{"formula": "ordered Ge0.25Si0.75", "sg": "#115", "case": "manganese interstitial, an ordered alloy", "xc": "HSE06", "r_min(Mn–Si), charge state q = +2 [Å]": 2.49, "r_min(Mn–Si), charge state q = +1 [Å]": 2.47}
{"formula": "4H-carborundum", "case": "manganese on the carbon site, on the 2a site with 4 Si neighbours at a mean 1.89 Å", "xc": "DD-RSH-CAM", "r_min(Mn–Si), charge state q = 0 [Å]": 2.12, "Mn off-site displacement, q = 0 [Å]": 1.08, "r_min(Mn–Si), charge state q = -1 [Å]": 2.07, "Mn off-site displacement, q = -1 [Å]": 1.05}